At the TASK level, H at an interstitial site near the interface between the MoS$_{2}$ monolayer and its amorphous SiO$_{2}$ overlayer (5.1 Å from interface 2 in a-SiO$_{2}$, bonded to 1 O for q = +1 and to 1 Si for q = -1) (remark: one site in one model; a metastable level in HSE06; its depth differs with its charge; the same calculation in HSE06 missed its lab check) shows an energy separation from the monolayer MoS$_{2}$ VBM up to the (0/-1) transition level of 1.42 eV.